Computed values

Ti2SiC (P4/mmm), -1% uniaxial strain along [100] | DFT (r2SCAN) | lowest Γ-point phonon frequency excluding acoustic modes (imaginary reported as negative) -75.66 1/cm
In6N2P3As (P3m1) | DFT-PBEsol | lowest Γ-point phonon frequency excluding acoustic modes (imaginary reported as negative) 29.67 1/cm
ZnAlSbS (R3m) | DFT-PBEsol | lowest Γ-point phonon frequency excluding acoustic modes (imaginary reported as negative) 53.85 1/cm
CrAu3 (Pm-3m) | DFT (r2SCAN) | lowest Γ-point phonon frequency excluding acoustic modes (imaginary reported as negative) 80.09 1/cm
As4Se3Te3 (Cm), -3% biaxial strain in the (100) plane | r2SCAN+D3(BJ) | lowest Γ-point phonon frequency excluding acoustic modes (imaginary reported as negative) 35.31 1/cm
ZnSc2Hf (P4/mmm) | PET-MAD-S 1.6 (machine-learned potential) | lowest Γ-point phonon frequency excluding acoustic modes (imaginary reported as negative) 101.3 1/cm
MgLaAg2Zn2 (P-3m1) | DFT-PBEsol | lowest Γ-point phonon frequency excluding acoustic modes (imaginary reported as negative) 56.87 1/cm
Ag2Cu3Al2 (C2/m) | hybrid DFT (HSE06) | lowest Γ-point phonon frequency excluding acoustic modes (imaginary reported as negative) 71.07 1/cm